Simulation summary

[PBEsol] P42/nmc-phase HfO2 with 3.12% Si cation substitution and uncompensated vacancies on 1.56% of the O sites, stress-free, one quasi-random Hf31SiO63 cell (remark: the same calculation in r2SCAN+rVV10 missed its lab check; the cell is held, and may deform if free; linear only in small fields; functionals disagree widely): tr(ε^S)/3 (static, relative) = 69.2, lowest eigenvalue of the clamped static dielectric tensor = 20.9, intermediate principal value of the clamped static dielectric tensor = 77.7, highest principal static relative permittivity at constant strain = 108.9
[PBEsol] polar orthorhombic (Pca21) Hf0.5Zr0.5O2 with Sc on 6.25% of the cation sites and compensating vacancies on 1.56% of the O sites, (001) film at 0% biaxial strain, one quasi-random Hf15Zr15Sc2O63 cell (remark: not checked against measurements): tr(ε^S)/3 (static, relative) = 24.0, static dielectric constant normal to the film at fixed strain = 25.2, mean optical dielectric constant = 5.28, static dielectric constant for E ∥ a (long axis), clamped cell = 21.0, low-frequency dielectric constant along [010], clamped cell = 25.7, ε_cc(0) at fixed strain, c being the polar axis = 25.2